Computed values

According to PET-MAD (a learned potential), a Σ = 9 (114) CSL boundary in tungsten (second configuration) doped interstitially with Si at site 1 has an energy of segregation per defect of -1.91 eV and a GB excess volume of 0.575 angstrom. According to PET-MAD (a learned potential), Σ9(114) Mo with B_i at both GB sites 1 and 2 has an energy of segregation per defect of -2.38 eV, a grain boundary energy of -1.77 J m⁻² and a GB excess volume of 0.663 angstrom. At the PET-MAD (a learned potential) level, a (11-21) grain boundary in Ru with O at interstitial sites 1 and 3 shows an energy of segregation per defect of -0.632 eV, a grain boundary energy of -0.284 J m⁻² and a GB excess volume of 0.817 angstrom. At the r2SCAN (our DFT code, relaxing) level, the S–O co-doped Σ13(510) boundary of molybdenum in a cell 2 times the base size (S in interstice 1, O in interstice 2) shows an energy of segregation per defect of -2.81 eV, a GB excess volume of 0.549 angstrom and a specific grain boundary resistance of 0.9827 fΩ m². According to PET-MAD (a learned potential), a Σ19(116) grain boundary in Ir with its tight atom taken out has an energy of segregation per defect of -1.35 eV, a grain boundary energy of 1.63 J m⁻² and a GB excess volume of 0.305 angstrom. According to PET-MAD (a learned potential, grain ang: 18, relaxed ang: 14), the Ru (10-14) grain boundary (structure 2) with substitutional S at the loose site has an energy of segregation per defect of -0.32 eV, a grain boundary energy of 1.39 J m⁻² and a GB excess volume of 0.817 angstrom. At the r²SCAN level, the Ru (21-30) GB with V_Ru (tight site) shows an energy of segregation per defect of -2.61 eV, a grain boundary energy of 1.97 J m⁻², a GB excess volume of 0.293 angstrom and a specific grain boundary resistance of 0.6276 fΩ m². According to r2SCAN (VASP, on a learned potential's structure, coarse mesh), a (100) twist grain boundary (Σ = 5) in copper with one vacancy each on the large-volume and small-volume sites has an energy of segregation per defect of -0.516 eV and a grain boundary energy of 1.57 J m⁻². According to PET-MAD (a learned potential), a Σ3 (110) twist grain boundary in Mo with substitutional S at the tight site has an energy of segregation per defect of -0.824 eV, a grain boundary energy of 0.0267 J m⁻² and a GB excess volume of 0.669 angstrom. At the PET-MAD (a learned potential, grain ang: 16, relaxed ang: 12) level, the Cu Σ5(210) grain boundary with S at interstitial site 1 shows an energy of segregation per defect of -1.02 eV and a GB excess volume of 1.27 angstrom. At the r²SCAN level, a Σ = 5 (310) copper grain boundary with silicon segregated to the tight substitutional site shows an energy of segregation per defect of -0.227 eV, a grain boundary energy of 0.788 J m⁻², a GB excess volume of 0.829 angstrom and a specific grain boundary resistance of 0.4259 fΩ m². At the PET-MAD (a learned potential) level, a Σ5(210) grain boundary in Cu with C in hole 3 and its roomy atom taken out, in a 2-fold cell shows an energy of segregation per defect of -0.735 eV, a grain boundary energy of 0.812 J m⁻² and a GB excess volume of 0.395 angstrom. According to PET-MAD (a learned potential), the (100) twist grain boundary (Σ5) of Mo decorated with O in interstitial void no. 1 has an energy of segregation per defect of -1.58 eV, a grain boundary energy of 1.59 J m⁻² and a GB excess volume of 0.225 angstrom. According to r²SCAN, the Ru (11-22) grain boundary with C at interstitial site 1 has an energy of segregation per defect of -1.01 eV, a grain boundary energy of 0.1 J m⁻² and a GB excess volume of 0.290 angstrom. At the PET-MAD (a learned potential) level, a (10-12) GB in Ru with O occupying interstitial site 1 and S substituting for Ru at the expanded site shows an energy of segregation per defect of -0.964 eV, a grain boundary energy of -1.06 J m⁻² and a GB excess volume of 1.48 angstrom. According to PET-MAD (a learned potential), a Σ5(210) grain boundary in Rh with F for its roomy atom has an energy of segregation per defect of -1.47 eV and a GB excess volume of 0.829 angstrom.